Calculated properties

Within r2SCAN, YRh6Si4 in P-6m2 is found to have a density of 8.60 g/cm³, an energy above competing phases of -35 meV/atom, a cohesive energy of 6.09 eV/atom and a states at Fermi level of 0.33 per eV per atom.
the zirconium nitride (100)/rubidium chloride (100) interface was studied in r2SCAN+rVV10 with HSE06 band edges (remark: this method failed a lab check: a barrier's change between two metals on one substrate), where its electron barrier equals 0.241 eV and its hole barrier equals 6.05 eV.
Within r2SCAN+rVV10, ZrRh3(110)/ScRh3(110), coincidence cell 3 is found to have a work of separation of 5.54 J/m², a shortest distance across of 2.75 Å and a contact potential of -0.528 eV.
Within r2SCAN+rVV10, nickel monosilicide (001)/CaMg2As2(10-11) (remark: this method failed a lab check: work of separation) is found to have a work of separation of 1.09 J/m².
Within r2SCAN+rVV10, niobium diarsenide (001)/ZrIr3(110) is found to have a work of separation of 4.50 J/m², a shortest distance across of 2.39 Å and a contact potential of -0.752 eV.
Within r2SCAN+rVV10, copper(111)/hexaindium heptasulfide (001) is found to have a shortest distance across of 2.19 Å and an interface dipole of -0.112 eV.
Within r2SCAN+rVV10 with HSE06 band edges, I4/mmm Dy2O2Te(103) on Fd-3m Ge(110) (remark: 4f levels left out) is found to have a valence offset (film less substrate) of -1.24 eV and a conduction offset (film less substrate) of -0.244 eV.
Within r2SCAN+rVV10 with HSE06 band edges, Fm-3m GeTe(111) on R-3m Bi2Te3(0001) is found to have a valence offset (film less substrate) of 1.06 eV and a conduction offset (film less substrate) of 1.08 eV.
Within r2SCAN+rVV10 with HSE06 band edges, a molybdenum sulfide selenide/zirconium disulfide heterobilayer is found to have an electron barrier from the lower sheet into the upper of 0.635 eV.
Within r2SCAN+rVV10, Cu3Au(111)/polar orthorhombic hafnia-type hafnium oxide (210) (remark: this method failed a lab check: a work of adhesion's change between two substrates) is found to have a work of separation of 1.11 J/m², a work of adhesion (at most twice the metal's surface energy) of 1.11 J/m² and a contact angle of 108 degrees.
Within r2SCAN, the (101) surface plane of Co6GaGe (cobalt gallium germanide) in P4/mmm is found to have a surface energy of 2.1 J/m2.
Within r2SCAN+rVV10 with HSE06 band edges, platinum disulfide monolayer contacted by nickel disilicide (110) (remark: this method failed a lab check: a barrier's change between two contacts, against spectra) is found to have an electron barrier of 0.895 eV and a hole barrier of 1.75 eV.
silver(001)/Ta-terminated tungsten carbide-type tantalum nitride (10−11) was studied in r2SCAN+rVV10, where its work of separation equals 2.86 J/m², its work of adhesion (at most twice the metal's surface energy) equals 2.59 J/m², its contact angle equals 0 degrees and its spacing equals 2.34 Å.
potassium bismuthide (0001)/hexagonal gallium nitride (10-10) was studied in r2SCAN+rVV10, where its work of separation equals 1.07 J/m², its shortest distance across equals 2.68 Å and its interface dipole equals -2.94 eV.
the aluminum(100)/neodymium oxyselenide (01-11) interface was studied in r2SCAN+rVV10 with HSE06 band edges (remark: this method failed a lab check: a barrier's change between two metals on one substrate; 4f levels left out), where its electron barrier equals 0.761 eV and its hole barrier equals 2.22 eV.
a phosphorene/germanium selenide heterobilayer was studied in r2SCAN+rVV10 with HSE06 band edges (remark: this method failed a lab check: barrier for holes), where its hole barrier from the lower sheet into the upper equals 0.352 eV.